Calculated properties

Calculations on a sheet of InGaSSe with PBE+D3(BJ) yield an E_form of -0.52 eV per atom.
Calculations on MnFeCo₂Pd₂Ni₂ (Pmmm) (periodic 2/2 multilayer) with SevenNet-l3i5 (machine-learned potential) yield an E_form of 0.01 eV per atom.
With GGA-PBEsol, we obtain for Ru2Co2Zn2SiGe (P-4m2) (2 + 2 superlattice) an E_form of -0.28 eV per atom.
Calculations on C15 ZrIr₂ with GGA-PBE (remark: doubtful: it includes the strain energy of another functional's geometry) yield an E_form of -0.67 eV per atom.
Calculations on SbAsS₂I₂ (Pmc2₁) (periodic 4/4 multilayer) with PET-OMat-S+D3(BJ) (machine-learned potential) yield an E_form of -0.45 eV per atom.
Calculations on BaCaNCl (R3m) with PBE+D3(BJ) (remark: doubtful: it includes the strain energy of another functional's geometry) yield an E_form of -1.78 eV per atom.
With LDA, we obtain for a two-dimensional crystal of molybdenum(IV) telluride (MoTe₂) an E_form of -0.16 eV per atom.
With GGA-PBE, we obtain for KLaSb (potassium lanthanum antimonide) (Imm2) (remark: doubtful: it includes the strain energy of another functional's geometry) an E_form of -0.51 eV per atom.